Simulation summary

Task: estimate the PBEsol on HSE06 geometries result for La on Zr's site next to Y on Zr's site in monoclinic ZrO2 in P21/c (charge -1, spin 1/2, about C1 symmetry, nucleus: O with 3 Zr at 2.14 to 2.25 Å and 1 La at 2.42 Å, 4.44 Å from the atom with the most spin) (remark: this charge is never the stable one).
Answer: isotropic ¹⁷O hyperfine coupling a -2.84 MHz, axial ¹⁷O hyperfine coupling b (A∥ = a + 2b) -3.82 MHz, quadrupole coupling eQVzz/h of ¹⁷O 0.71 MHz and net spin on the atom (in its Voronoi cell) 0.024 electrons

Q: What does HSE06 give for the Al<sub>Ge</sub>–V<sub>O</sub> complex in α-quartz germanium oxide (charge 0, spin 1/2, about C1 symmetry, nucleus: O with 2 Ge at 1.73 to 1.77 Å, 1.77 Å from the atom with the most spin)?
A: The isotropic ¹⁷O hyperfine coupling a is -104 MHz, the axial ¹⁷O hyperfine coupling b (A∥ = a + 2b) is -12.4 MHz, the quadrupole coupling eQVzz/h of ¹⁷O is -7.99 MHz, the field-gradient asymmetry η is 0.46, the net spin on the atom (in its Voronoi cell) is 0.082 electrons and the net s spin on the atom (in its PAW sphere) is 0.012 electrons.

Task: estimate the r2SCAN on HSE06 geometries result for the Ag<sub>Zn</sub>–Na<sub>Zn</sub> complex in wurtzite zinc(II) oxide (charge 0, spin 1, about Cs symmetry, nucleus: O with 3 Zn at 1.96 to 1.97 Å and 1 Ag at 2.13 Å, 2.13 Å from the atom with the most spin) (remark: in a test radical the isotropic part was over 25% off the all-electron value).
Answer: isotropic ¹⁷O hyperfine coupling a -7.31 MHz and axial ¹⁷O hyperfine coupling b (A∥ = a + 2b) 4.42 MHz

Q: What does DD-PBE0 on HSE06 geometries give for the Zr<sub>Hf</sub>–V<sub>O</sub> complex in o-hafnium dioxide in Pca2<sub>1</sub>, #29 (charge +1, spin 1/2, on the O site with 3 Hf at a mean 2.10 Å, about C1 symmetry, nucleus: O with 2 Hf at 2.05 to 2.15 Å and 1 Zr at 2.12 Å, 2.12 Å from the atom with the most spin) (remark: the electron may be partly the host's own)?
A: The isotropic ¹⁷O hyperfine coupling a is -8.88 MHz, the axial ¹⁷O hyperfine coupling b (A∥ = a + 2b) is -3.41 MHz, the quadrupole coupling eQVzz/h of ¹⁷O is 0.96 MHz and the net spin on the atom (in its Voronoi cell) is 0.047 electrons.

Q: What does r2SCAN on HSE06 geometries give for the Sr<sub>Hf</sub>–H<sub>i</sub> complex in ordered Hf<sub>0.5</sub>Zr<sub>0.5</sub>O<sub>2</sub> in Pc, #7 (polar orthorhombic phase, Hf and Zr in alternate (001) planes, charge 0, spin 1/2, about C1 symmetry, nucleus: O with 2 Hf at 2.04 to 2.14 Å and 1 Zr at 2.17 Å, 4.56 Å from the atom with the most spin) (remark: this charge is never the stable one; in a test radical the isotropic part was over 25% off the all-electron value)?
A: The isotropic ¹⁷O hyperfine coupling a is -4.55 MHz and the axial ¹⁷O hyperfine coupling b (A∥ = a + 2b) is -4.45 MHz.

Q: What does r2SCAN on HSE06 geometries give for F on O's site next to Ti on Hf's site in HfSiO4 in I41/amd (charge -1, spin 1, about Cs symmetry, nucleus: O with 1 Si at 1.60 Å, 1 Ti at 2.11 Å and 1 Hf at 2.13 Å, 2.11 Å from the atom with the most spin) (remark: in a test radical the isotropic part was over 25% off the all-electron value)?
A: The isotropic ¹⁷O hyperfine coupling a is 2.62 MHz and the axial ¹⁷O hyperfine coupling b (A∥ = a + 2b) is -0.03 MHz.

Q: What does DD-PBE0 on HSE06 geometries give for the point defect Fe<sub>Y</sub> in cubic yttrium(III) oxide (charge -2, spin 3/2, on the Y site with 6 O at a mean 2.28 Å, about C1 symmetry, nucleus: O with 4 Y at 2.22 to 2.29 Å, 3.72 Å from the atom with the most spin)?
A: The isotropic ¹⁷O hyperfine coupling a is 3.90 MHz, the axial ¹⁷O hyperfine coupling b (A∥ = a + 2b) is 0.72 MHz and the net spin on the atom (in its Voronoi cell) is -0.047 electrons.

Task: estimate the HSE06 result for the Ca<sub>Al</sub>–Si<sub>Al</sub> complex in corundum (aluminium oxide) (charge -1, spin 1/2, about C1 symmetry, nucleus: O with 3 Al at 1.80 to 1.94 Å, 2.36 Å from the atom with the most spin) (remark: this charge is never the stable one).
Answer: isotropic ¹⁷O hyperfine coupling a -105 MHz, axial ¹⁷O hyperfine coupling b (A∥ = a + 2b) -11.8 MHz, quadrupole coupling eQVzz/h of ¹⁷O 2.29 MHz, field-gradient asymmetry η 0.75, net spin on the atom (in its Voronoi cell) 0.088 electrons and net s spin on the atom (in its PAW sphere) 0.011 electrons

Task: estimate the PBEsol on HSE06 geometries result for the Zr<sub>Si</sub>–Cu<sub>i</sub> complex in α-quartz silicon dioxide in P3<sub>2</sub>21, #154 (charge +2, spin 1/2, about C1 symmetry, nucleus: O with 1 Si at 1.65 Å, 1 Zr at 2.03 Å and 1 Cu at 2.05 Å, 2.05 Å from the atom with the most spin).
Answer: isotropic ¹⁷O hyperfine coupling a -36.3 MHz, axial ¹⁷O hyperfine coupling b (A∥ = a + 2b) -15.2 MHz, quadrupole coupling eQVzz/h of ¹⁷O 3.80 MHz and net spin on the atom (in its Voronoi cell) 0.090 electrons

Q: What does r2SCAN on HSE06 geometries give for the point defect Fe<sub>La</sub> in hexagonal lanthanum(III) oxide (charge +1, spin 3, about Cs symmetry, nucleus: O with 1 Fe at 1.91 Å and 3 La at 2.50 to 2.62 Å, 1.91 Å from the atom with the most spin) (remark: in a test radical the isotropic part was over 25% off the all-electron value)?
A: The isotropic ¹⁷O hyperfine coupling a is -9.66 MHz and the axial ¹⁷O hyperfine coupling b (A∥ = a + 2b) is -0.97 MHz.

Task: estimate the HSE06 result for the Ga<sub>Mg</sub>–V<sub>Mg</sub> complex in periclase (magnesia) (charge +1, spin 1, about C2v symmetry, nucleus: O with 6 Mg at 2.08 to 2.14 Å, 2.95 Å from the atom with the most spin, mean of 4 alike).
Answer: isotropic ¹⁷O hyperfine coupling a -0.98 MHz, axial ¹⁷O hyperfine coupling b (A∥ = a + 2b) -2.36 MHz, quadrupole coupling eQVzz/h of ¹⁷O -0.65 MHz, field-gradient asymmetry η 0.63, net spin on the atom (in its Voronoi cell) 0.025 electrons and net p spin on the atom (in its PAW sphere) 0.023 electrons

Task: estimate the PBEsol on HSE06 geometries result for the F<sub>O</sub>–F<sub>O</sub> complex in sinoite (disilicon dinitride oxide) (charge -1, spin 1/2, about Cs symmetry, nucleus: O with 2 Si at 1.63 to 1.64 Å, 3.86 Å from the atom with the most spin, mean of 2 alike) (remark: this charge is never the stable one).
Answer: isotropic ¹⁷O hyperfine coupling a -5.95 MHz, axial ¹⁷O hyperfine coupling b (A∥ = a + 2b) -0.28 MHz, quadrupole coupling eQVzz/h of ¹⁷O -5.27 MHz and net spin on the atom (in its Voronoi cell) 0.002 electrons

Task: estimate the HSE06 result for the Ge<sub>Al</sub>–O<sub>N</sub> complex in wurtzite aluminium nitride in P6<sub>3</sub>mc, #186 (charge +1, spin 1/2, about Cs symmetry, nucleus: O with 3 Al at 1.83 to 1.84 Å, part of the defect, 2.48 Å from the atom with the most spin) (remark: this charge is never the stable one).
Answer: isotropic ¹⁷O hyperfine coupling a -153 MHz, axial ¹⁷O hyperfine coupling b (A∥ = a + 2b) -23.2 MHz, quadrupole coupling eQVzz/h of ¹⁷O 2.52 MHz, field-gradient asymmetry η 0.04, net spin on the atom (in its Voronoi cell) 0.165 electrons and net s spin on the atom (in its PAW sphere) 0.017 electrons

Task: estimate the PBEsol on HSE06 geometries result for the point defect V<sub>Si</sub> in ZrSiO<sub>4</sub> (zirconium orthosilicate) in I4<sub>1</sub>/amd, #141 (charge 0, spin 1, about C1 symmetry, nucleus: O with 1 Si at 1.63 Å and 2 Zr at 2.16 to 2.24 Å, 3.32 Å from the atom with the most spin) (remark: a lower, rearranged state exists; the state is in doubt).
Answer: isotropic ¹⁷O hyperfine coupling a -1.46 MHz, axial ¹⁷O hyperfine coupling b (A∥ = a + 2b) -1.90 MHz, quadrupole coupling eQVzz/h of ¹⁷O -2.29 MHz and net spin on the atom (in its Voronoi cell) 0.021 electrons

Q: What does r2SCAN on HSE06 geometries give for the point defect S<sub>O</sub> in beta-gallia in C2/m, #12 (charge +3, spin 1/2, on the O site with 3 Ga at a mean 1.91 Å, about C1 symmetry, nucleus: O with 3 Ga at 1.85 to 1.97 Å, 2.82 Å from the atom with the most spin) (remark: this charge is never the stable one; in a test radical the isotropic part was over 25% off the all-electron value)?
A: The isotropic ¹⁷O hyperfine coupling a is -15.3 MHz and the axial ¹⁷O hyperfine coupling b (A∥ = a + 2b) is -10.4 MHz.